DFT results

Crystal & System & Method & Remark & Result \\
\hline
the reaction Ru(MeCp)2* → Ru(cyclo[C(CH2)CHCHCHCH])(MeCp)* + H* on Ru(0001) precovered with 1.3 (MeCp) per nm² & 1.59 nm² cell & harmonic transition-state theory on optB88-vdW//rev-vdW-DF2 & the same calculation in rev-vdW-DF2 missed its lab check on clean surfaces' barriers; may be too fast, as any rise to the separated fragments isn't counted & log10(k$_{1}$/s⁻¹), forward step, T = 200 °C 6.4; log10(k$_{1}$/s⁻¹), forward step, T = 300 °C 7.6; log10(k$_{1}$/s⁻¹), forward step, T = 400 °C 8.5 \\
elementary step Al(CH$_{3}$)$_{2}$Cl* → Al(CH$_{3}$)Cl* + CH$_{3}$* on NiAl(110) (Al/Ni termination) precovered with 3.2 PF$_{3}$ per nm² & A = 0.94 nm² & harmonic transition-state theory on r2SCAN+rVV10//rev-vdW-DF2 & the same calculation in rev-vdW-DF2 missed its lab check on clean surfaces' barriers; it may split as it lands; may be too fast, as any rise to the separated fragments isn't counted & log10(k$_{1}$/s⁻¹), forward step, T = 200 °C 10.0; log10(k$_{1}$/s⁻¹), forward step, T = 300 °C 10.4; log10(k$_{1}$/s⁻¹), forward step, T = 400 °C 10.7 \\
reaction Ti(CH3)2Cp2* + H* → Ti(CH3)Cp2* + CH4* on Si-terminated C54-TiSi2(111) precovered with 13.2 H per nm² & A = 1.82 nm² & harmonic transition-state theory on RPBE//rev-vdW-DF2 & the surface itself rearranges; the layer rearranges into a lower form than its reference; the layer has a lower arrangement that the search missed; the search may have missed a lower arrangement of the layer; may include a further rebuilding of the surface; only an estimate, as no saddle converged; may be too fast, as any rise to the separated fragments isn't counted & log₁₀(k$_{1}$/s⁻¹), forward step, per site with θ = 1 for each adsorbed reactant, T = 200 °C 1.3; log₁₀(k$_{1}$/s⁻¹), forward step, per site with θ = 1 for each adsorbed reactant, T = 300 °C 3.3; log₁₀(k$_{1}$/s⁻¹), forward step, per site with θ = 1 for each adsorbed reactant, T = 400 °C 4.7 \\
reaction Cu(dmap)2* → Cu(CH3N(CH3)CH2CH(CH2)O)(dmap)* + H* on Al-terminated θ-CuAl2(001) precovered with 16.4 H per nm² & 1.83 nm² cell, dmap: 1-dimethylamino-2-propoxide & harmonic transition-state theory on optB88-vdW//rev-vdW-DF2 & the same calculation in rev-vdW-DF2 missed its lab check on clean surfaces' barriers; the surface itself rearranges; a bond is so stretched that an adsorbate may be little more than its pieces; the layer rearranges into a higher form than its reference, and a lower one may exist; an adsorbed state may be short-lived; it may split as it lands; the barrier may be far too high, as the path may not begin at the reactant's lowest pose; may include a further rebuilding of the surface; may be too fast, as any rise to the separated fragments isn't counted & log10(k$_{1}$/s⁻¹), forward step, T = 200 °C -21.0; log10(k$_{1}$/s⁻¹), forward step, T = 300 °C -14.9; log10(k$_{1}$/s⁻¹), forward step, T = 400 °C -10.6 \\
the reaction HCHO* → CH2* + O* on Rh(100) & - & harmonic transition-state theory on r2SCAN+rVV10//rev-vdW-DF2 & the same calculation in rev-vdW-DF2 missed its lab check on barriers & log10(k$_{1}$/s⁻¹), forward step, T = 200 °C 2.1; log10(k$_{1}$/s⁻¹), forward step, T = 300 °C 4.1; log10(k$_{1}$/s⁻¹), forward step, T = 400 °C 5.5; lg(k$_{rev}$/s⁻¹) at 300 °C, site-normalised, unit coverages 1.3; log10 of the reactive sticking coefficient at 300 °C 0.0 \\
the reaction MoP(PF3)3* → Mo(PF3)3* + P* on Mo/N-terminated β-Mo2N(001) & - & harmonic transition-state theory on r2SCAN+rVV10//rev-vdW-DF2 & the same calculation in rev-vdW-DF2 missed its lab check on barriers; the program warned about an electronic state; no saddle was found on the path & log10(k$_{1}$/s⁻¹), forward step, T = 200 °C 10.6; log10(k$_{1}$/s⁻¹), forward step, T = 300 °C 10.9; log10(k$_{1}$/s⁻¹), forward step, T = 400 °C 11.2; lg(k$_{rev}$/s⁻¹) at 300 °C, site-normalised, unit coverages 11.7 \\
reaction Hacac* → acac* + H* on Ni/Si-terminated NiSi(010) (axes b < a < c) & Hacac: acetylacetone (enol), acac: acetylacetonate & harmonic transition-state theory on rev-vdW-DF2 & this method missed its lab check on barriers & log10(k$_{1}$/s⁻¹), forward step, T = 200 °C 11.4; log10(k$_{1}$/s⁻¹), forward step, T = 300 °C 11.7; log10(k$_{1}$/s⁻¹), forward step, T = 400 °C 11.9; lg(k$_{rev}$/s⁻¹) at 300 °C, site-normalised, unit coverages 2.7; log10 of the reactive sticking coefficient at 300 °C 0.0 \\
reaction Al(N(CH3)2)2* → Al(N(CH3)2)* + N(CH3)2* on Al/Cu-terminated η2-CuAl(001) (axes b < c < a) & - & harmonic transition-state theory on rev-vdW-DF2 & this method missed its lab check on barriers; the barrier may be too low, as DFT didn't follow the whole path & log10(k$_{1}$/s⁻¹), forward step, T = 200 °C 0.7; log10(k$_{1}$/s⁻¹), forward step, T = 300 °C 3.0; log10(k$_{1}$/s⁻¹), forward step, T = 400 °C 4.6; lg(k$_{rev}$/s⁻¹) at 300 °C, site-normalised, unit coverages 6.2 \\
Si$_{2}$Cl$_{6}$* → SiCl$_{2}$SiCl$_{3}$* + Cl* on the Si-terminated tetragonal MoSi$_{2}$(112) surface with 2.4 (CH$_{3}$)$_{3}$CN/nm² preadsorbed & A = 1.65 nm² & harmonic transition-state theory on rev-vdW-DF2 & this method missed its lab check on clean surfaces' barriers; the barrier may be too low, as DFT didn't follow the whole path; may be too fast, as any rise to the separated fragments isn't counted & log10(k$_{1}$/s⁻¹), forward step, T = 200 °C 6.8; log10(k$_{1}$/s⁻¹), forward step, T = 300 °C 8.0; log10(k$_{1}$/s⁻¹), forward step, T = 400 °C 8.7; log₁₀ of the reaction probability per gas-surface collision at 300 °C, without blocking by the layer -4.9 \\
the reaction CCHCHCHCHC* → CCHCHCHCC* + H* on Ir(111) precovered with 3.9 N per nm² & 1.03 nm² cell & harmonic transition-state theory on r2SCAN+rVV10//rev-vdW-DF2 & the same calculation in rev-vdW-DF2 missed its lab check on clean surfaces' barriers; the layer rearranges into a higher form than its reference, and a lower one may exist & log10(k$_{1}$/s⁻¹), forward step, T = 200 °C -3.9; log10(k$_{1}$/s⁻¹), forward step, T = 300 °C -0.7; log10(k$_{1}$/s⁻¹), forward step, T = 400 °C 1.5 \\
the reaction Al(CH3CH(CH2)CH3)2(EtCp)* → Al(CH3CH(CH2)CH3)2* + (EtCp)* on Al/Ru-terminated RuAl(110) & - & harmonic transition-state theory on r2SCAN+rVV10//rev-vdW-DF2 & the same calculation in rev-vdW-DF2 missed its lab check on barriers; an adsorbate's ring lies on the surface, and has nearly left its metal; the slab's lower magnetic state isn't used & log10(k$_{1}$/s⁻¹), forward step, T = 200 °C 9.5; log10(k$_{1}$/s⁻¹), forward step, T = 300 °C 10.3; log10(k$_{1}$/s⁻¹), forward step, T = 400 °C 10.8 \\
reaction MoHCp(CO)3* + O* → MoH(cyclo[CCHCHCHCH])(CO)3* + OH* on Mo(110) precovered with 11.4 O per nm² & A = 1.75 nm² & harmonic transition-state theory on r2SCAN+rVV10//rev-vdW-DF2 & the same calculation in rev-vdW-DF2 missed its lab check on clean surfaces' barriers; a bond is so stretched that an adsorbate may be little more than its pieces; it may split as it lands; the layer rearranges into a lower form than its reference; the layer has a lower arrangement that the search missed; the barrier may be far too high, as the path may not begin at the reactant's lowest pose; the layer rearranges into a higher form than its reference, and a lower one may exist; may be too fast, as any rise to the separated fragments isn't counted & log₁₀(k$_{1}$/s⁻¹), forward step, per site with θ = 1 for each adsorbed reactant, T = 200 °C -13.6; log₁₀(k$_{1}$/s⁻¹), forward step, per site with θ = 1 for each adsorbed reactant, T = 300 °C -9.1; log₁₀(k$_{1}$/s⁻¹), forward step, per site with θ = 1 for each adsorbed reactant, T = 400 °C -5.9 \\
reaction Al(Me-amd)(CH$_{3}$)* → Al(CH$_{3}$)* + Me-amd* on Co(0001) & Me-amd: N,N'-dimethylacetamidinate & harmonic transition-state theory on RPBE//rev-vdW-DF2 & - & log10(k$_{1}$/s⁻¹), forward step, T = 200 °C 7.7; log10(k$_{1}$/s⁻¹), forward step, T = 300 °C 8.5; log10(k$_{1}$/s⁻¹), forward step, T = 400 °C 9.0; lg(k$_{rev}$/s⁻¹) at 300 °C, site-normalised, unit coverages 9.8 \\
H$_{2}$(ads) → 2 H(ads) on Al/Co-terminated CoAl(110), CH$_{3}$ precoverage 7.7 nm⁻² & A = 0.91 nm² & harmonic transition-state theory on RPBE//rev-vdW-DF2 & it may split as it lands & log10(k$_{1}$/s⁻¹), forward step, T = 200 °C -4.7; log10(k$_{1}$/s⁻¹), forward step, T = 300 °C -2.1; log10(k$_{1}$/s⁻¹), forward step, T = 400 °C -0.4 \\
bond scission of adsorbed WO(C$_{6}$H$_{6}$) that gives W(C$_{6}$H$_{6}$)* and O* on tungsten (110) & - & harmonic transition-state theory on r2SCAN+rVV10//rev-vdW-DF2 & the same calculation in rev-vdW-DF2 missed its lab check on barriers; an adsorbate's ring lies on the surface, and has nearly left its metal; the barrier may be far too high, as the path may not begin at the reactant's lowest pose & log10(k$_{1}$/s⁻¹), forward step, T = 200 °C 1.7; log10(k$_{1}$/s⁻¹), forward step, T = 300 °C 3.7; log10(k$_{1}$/s⁻¹), forward step, T = 400 °C 5.1; lg(k$_{rev}$/s⁻¹) at 300 °C, site-normalised, unit coverages 3.3 \\
reaction SiH$_{2}$I$_{2}$* → SiH$_{2}$I* + I* on Si-terminated CoSi$_{2}$(111) precovered with 1.3 iPr-amd per nm² & 1.49 nm² cell, iPr-amd: N,N'-diisopropylacetamidinate & harmonic transition-state theory on rev-vdW-DF2 & this method missed its lab check on clean surfaces' barriers & log10(k$_{1}$/s⁻¹), forward step, T = 200 °C 8.6; log10(k$_{1}$/s⁻¹), forward step, T = 300 °C 9.1; log10(k$_{1}$/s⁻¹), forward step, T = 400 °C 9.6; lg(k$_{rev}$/s⁻¹) at 300 °C, site-normalised, unit coverages -2.2; log₁₀ of the reaction probability per gas-surface collision at 300 °C, without blocking by the layer -3.2 \\
Hf(N(CH$_{3}$)$_{2}$)3(NH$_{3}$)(ads) → Hf(N(CH$_{3}$)$_{2}$)3(ads) + NH$_{3}$(ads) on the Hf/N-terminated HfN(100) surface & - & harmonic transition-state theory on optB88-vdW//rev-vdW-DF2 & the same calculation in rev-vdW-DF2 missed its lab check on barriers; the barrier may be too low, as DFT didn't follow the whole path & log10(k$_{1}$/s⁻¹), forward step, T = 200 °C 3.2; log10(k$_{1}$/s⁻¹), forward step, T = 300 °C 4.9; log10(k$_{1}$/s⁻¹), forward step, T = 400 °C 6.0; lg(k$_{rev}$/s⁻¹) at 300 °C, site-normalised, unit coverages -1.5 \\
SiBrCH3* → SiCH3* + Br* on Si-terminated HfSi(210) (b < c < a) & - & harmonic transition-state theory on rev-vdW-DF2 & this method missed its lab check on barriers; only an estimate, as no saddle converged & log10(k$_{1}$/s⁻¹), forward step, T = 200 °C 12.0; log10(k$_{1}$/s⁻¹), forward step, T = 300 °C 12.1; log10(k$_{1}$/s⁻¹), forward step, T = 400 °C 12.2; lg(k$_{rev}$/s⁻¹) at 300 °C, site-normalised, unit coverages 12.4 \\
Rh(CH$_{2}$CHCH$_{2}$)(CO)$_{2}$* → Rh(CH$_{2}$CHCH)(CO)$_{2}$* + H* on Si-terminated RhSi(011) (MnP type, b < a < c) with 20.2 Rh nm⁻² preadsorbed & A = 1.58 nm² & harmonic transition-state theory on r2SCAN+rVV10//rev-vdW-DF2 & the same calculation in rev-vdW-DF2 missed its lab check on clean surfaces' barriers; an adsorbed state may be short-lived; it may split as it lands; the barrier may be too high, as the path starts above the reactants' lowest state; may be too fast, as any rise to the separated fragments isn't counted & log10(k$_{1}$/s⁻¹), forward step, T = 200 °C 5.5; log10(k$_{1}$/s⁻¹), forward step, T = 300 °C 7.0; log10(k$_{1}$/s⁻¹), forward step, T = 400 °C 8.0 \\
reaction Ni(CH3C(O)CHC(CH2)O)(acac)* → Ni(acac)* + CH3C(O)CHC(CH2)O* on Al-terminated Ni2Al3(10-11) & acac: acetylacetonate & harmonic transition-state theory on rev-vdW-DF2 & this method missed its lab check on barriers; the barrier may be far too high, as the path may not begin at the reactant's lowest pose & log10(k$_{1}$/s⁻¹), forward step, T = 200 °C 3.5; log10(k$_{1}$/s⁻¹), forward step, T = 300 °C 5.2; log10(k$_{1}$/s⁻¹), forward step, T = 400 °C 6.4; lg(k$_{rev}$/s⁻¹) at 300 °C, site-normalised, unit coverages -11.1 \\